Calculations on NaSrIrH6 (F-43m) with r2SCAN+SOC yield a spin-orbit splitting energy Δ_0 of the valence band of 0.58 eV, a spin-orbit-induced spin splitting in the valence band of 34 meV, a conduction-band spin splitting of 5 meV and a conduction band spin splitting parameter α_c of 0.14 eV Å.
With r2SCAN, we obtain for Cs4PuF7 (C2/m, #12) a volume of 27 Å³/atom.